{"compound": "SiO2 on Si(001) under 1.5% biaxial compression", "system": "Si dangling bond (backed by three Si, a model of the Pb1 centre) near the interface, 1.0 Å into the Si from interface 1", "method": "hybrid DFT (HSE06)", "remark": "one site in one model; this method failed its lab check", "optical (vertical) transition level ε_opt(+1→0) above the valence band edge of Si [eV]": 0.37, "structural relaxation energy after vertical charging, q = +1 to q = 0 [eV]": 0.34, "offset ΔQ of the potential energy minima in the configuration coordinate diagram, +1/0 [amu^½ Å]": 3.0}
{"compound": "Si vacancy defect near the (001) Si/Si3N4 interface", "system": "3.8 Å deep on the Si side of interface 2, 4 Si bonds at the site", "method": "hybrid DFT (HSE06)", "remark": "one site in one model; one charge is only metastable; a nearby site is lower; a lower state of another sort isn't counted; includes a wider rearrangement of the stack; not converged with the cell's size; this method missed its lab check", "optical (vertical) transition level ε_opt(+2→+1) above the valence band edge of Si [eV]": -0.23, "structural relaxation energy after vertical charging, q = +2 to q = +1 [eV]": 0.09, "offset ΔQ of the potential energy minima in the configuration coordinate diagram, +2/+1 [amu^½ Å]": 1.4}